r2SCAN predicts that the substitutional-interstitial Mn-C pair (Mn on the Cu site) in CuAl₂ (copper dialuminide) [I4/mcm] (theta phase, supercell of 96 atoms when defect-free) (remark: not checked against measurements; the functionals find different magnetic states; only an order of magnitude, with no vibrational entropy) has a log10 of the equilibrium association constant K = [XY]/([X][Y]) in dilute solution at 100 °C (pair and free-solute concentrations per host atom) of 6.9 and a log10 of the equilibrium association constant K = [XY]/([X][Y]) in dilute solution at 400 °C (pair and free-solute concentrations per host atom) of 4.3.
PBEsol on rescaled r²SCAN geometries predicts that the Ti-N pair (Ti on Rh's site and interstitial N) in Rh [Fm-3m] (108-site supercell) (remark: not checked against measurements; the interaction reaches far, so further shells and periodic images may matter; only an order of magnitude, with no vibrational entropy) has a log10 of the equilibrium association constant K = [XY]/([X][Y]) in dilute solution at 100 °C (pair and free-solute concentrations per host atom) of 6.3 and a log10 of the equilibrium association constant K = [XY]/([X][Y]) in dilute solution at 400 °C (pair and free-solute concentrations per host atom) of 3.8.
PBEsol on rescaled r²SCAN geometries predicts that the substitutional-interstitial Co-O pair (Co on the Cu site) in Cu (copper) [Fm3̄m] (supercell size: 108 sites) (remark: not checked against measurements; only an order of magnitude, with no vibrational entropy) has a log10 of the equilibrium association constant K = [XY]/([X][Y]) in dilute solution at 100 °C (pair and free-solute concentrations per host atom) of 4.5 and a log10 of the equilibrium association constant K = [XY]/([X][Y]) in dilute solution at 400 °C (pair and free-solute concentrations per host atom) of 2.9.
r2SCAN predicts that the substitutional-interstitial Si-C pair (Si on the Mo site) in Mo (molybdenum) [Im3̄m] (supercell size: 108 sites) (remark: not checked against measurements; the interaction reaches far, so further shells and periodic images may matter; only an order of magnitude, with no vibrational entropy) has a log10 of the equilibrium association constant K = [XY]/([X][Y]) in dilute solution at 100 °C (pair and free-solute concentrations per host atom) of 9.3 and a log10 of the equilibrium association constant K = [XY]/([X][Y]) in dilute solution at 400 °C (pair and free-solute concentrations per host atom) of 5.3.
r2SCAN predicts that the chlorine-fluorine complex with each atom occupying its own ruthenium vacancy in an off-centre position in Ru (ruthenium) [P6₃/mmc] (supercell size: 96 sites) (remark: not checked against measurements; may include binding to the vacancies beside the guests; the two sharing one site, which wasn't tried, may be lower; only an order of magnitude, with no vibrational entropy) has a log10 of the equilibrium association constant K = [XY]/([X][Y]) in dilute solution at 100 °C (pair and free-solute concentrations per host atom) of 20.4 and a log10 of the equilibrium association constant K = [XY]/([X][Y]) in dilute solution at 400 °C (pair and free-solute concentrations per host atom) of 11.6.